First-principles data

| Formula | Symmetry | System | Method | Adsorption energy of CO by HSE06 [eV] |
|---|---|---|---|---|
| T2-MgAl$_{2}$C$_{2}$ | #164 | (0001) slab | the study of adsorption in HSE06 (starting from r2SCAN's structures) | -0.89 |
| BiGeTe3 | P-31m | (0001) surface | the study of adsorption in HSE06 (starting from r2SCAN+rVV10's structures) | 0.00 |
| Hf$_{3}$Nb$_{2}$Ga$_{3}$ | #193 | (10$\bar{1}$0) slab | the study of adsorption in HSE06 (starting from r2SCAN's structures) | -3.02 |
| La$_{2}$MgMnO$_{6}$ | #148 | (10$\bar{1}$4) slab | the study of adsorption in HSE06 (starting from r2SCAN's structures) | -0.76 |
| Ag2NiF4 | P21/c | (100) surface, slab: large | the study of adsorption in HSE06 (starting from r2SCAN's structures) | -0.55 |
| Nb$_{2}$Pd$_{3}$Se$_{8}$ | #55 | (110) slab | the study of adsorption in HSE06 (starting from r2SCAN+rVV10's structures) | -0.57 |
| CuC2H4SI | P4/n | (001) surface | the study of adsorption in HSE06 (starting from r2SCAN+rVV10's structures) | -0.03 |
| Nd$_{2}$Mo$_{4}$O$_{15}$ | #2 | (1$\bar{1}$0) slab | the study of adsorption in HSE06 (starting from r2SCAN's structures) | -0.30 |
| YCu2Te3 | C2/m | (20-1) surface | the study of adsorption in HSE06 (starting from r2SCAN's structures) | -0.43 |
| Rb$_{3}$GeTe$_{3}$ | #15 | (010) slab | the study of adsorption in HSE06 (starting from r2SCAN+rVV10's structures) | -0.11 |
| MgNi$_{6}$Si$_{4}$ | #187 | (20$\bar{2}$1) slab | the study of adsorption in HSE06 (starting from r2SCAN's structures) | -1.736 |
| HfMoN | #129 | (001) slab | the study of adsorption in HSE06 (starting from r2SCAN's structures) | -0.665 |
| NaCd$_{4}$As$_{3}$ | #166 | (0001) slab | the study of adsorption in HSE06 (starting from r2SCAN's structures) | -0.13 |
| K$_{4}$GeSe$_{4}$ | #4 | (100) slab, slab: large | the study of adsorption in HSE06 (starting from r2SCAN+rVV10's structures) | -0.16 |
| SrCa(CO$_{3}$)$_{2}$ | #26 | (010) slab | the study of adsorption in HSE06 (starting from r2SCAN's structures) | -0.20 |
| BaMg2P2 | P-3m1 | (10-11) surface | the study of adsorption in HSE06 (starting from r2SCAN+rVV10's structures) | -0.29 |
| AgCd2AlTe4 | I-42m | (102) surface, slab: large | the study of adsorption in HSE06 (starting from r2SCAN+rVV10's structures) | -0.45 |
| MgBeTe$_{2}$ | #122 | (102) slab | the study of adsorption in HSE06 (starting from r2SCAN+rVV10's structures) | -0.64 |
| K$_{2}$AgAs | #63 | (100) slab | the study of adsorption in HSE06 (starting from r2SCAN's structures) | -0.22 |
| Zn$_{2}$AsI | #122 | (110) slab | the study of adsorption in HSE06 (starting from r2SCAN's structures) | -0.17 |
| β-magnesium molybdate | #12 | (110) slab | the study of adsorption in HSE06 (starting from r2SCAN's structures) | -0.21 |
| Ni$_{2}$Ge$_{3}$O$_{8}$ | #12 | (001) slab | the study of adsorption in HSE06 (starting from r2SCAN's structures) | 0.00 |
| HgGa$_{4}$Sb$_{4}$Te | #160 | (11$\bar{2}$0) slab | the study of adsorption in HSE06 (starting from r2SCAN's structures) | -0.27 |
| monoclinic double perovskite Sr$_{2}$CaMoO$_{6}$ | - | (10$\bar{1}$) slab | the study of adsorption in HSE06 (starting from r2SCAN's structures) | -1.30 |
| BeTe | F-43m | (110) surface, slab: large | the study of adsorption in HSE06 (starting from r2SCAN+rVV10's structures) | -0.71 |
| Ag2BeSnTe4 | I-42m | (102) surface, slab: large | the study of adsorption in HSE06 (starting from r2SCAN's structures) | -0.65 |
| LiCuCl$_{4}$ | #14 | (001) slab | the study of adsorption in HSE06 (starting from r2SCAN+rVV10's structures) | 0.01 |
| LiLa$_{2}$Ni$_{4}$Ge$_{3}$ | #115 | (112) slab | the study of adsorption in HSE06 (starting from r2SCAN's structures) | -1.707 |
| ordered Mg$_{0.5}$Cd$_{0.5}$Te | #115 | (112) slab | the study of adsorption in HSE06 (starting from r2SCAN+rVV10's structures) | -0.36 |
| NbW$_{7}$ | #229 | (110) slab | the study of adsorption in HSE06 (starting from r2SCAN's structures) | -2.338 |
| LaTiTaO$_{6}$ | #33 | (010) slab, slab: large | the study of adsorption in HSE06 (starting from r2SCAN's structures) | -1.04 |
| ZnSiN$_{2}$ (zinc silicon nitride) | #26 | (010) slab | the study of adsorption in HSE06 (starting from r2SCAN's structures) | -0.40 |